First-principles data

HSE06 on r2SCAN geometries predicts that an O atom (bonded to 1 Ga and 3 Zn; 3.44 Å from the defect) at interstitial H (charge +1; as a hydroxyl; nearest metals Zn at 2.2 Å, Ga at 2.4 Å, Zn at 2.6 Å, Zn at 2.7 Å and In at 2.7 Å) in a-InGaZnO4 (cooling rate 270 K/ps) (remark: such values missed their lab check; a learned potential made the glass) has a ¹⁷O quadrupolar coupling constant C_Q of -1.29 MHz.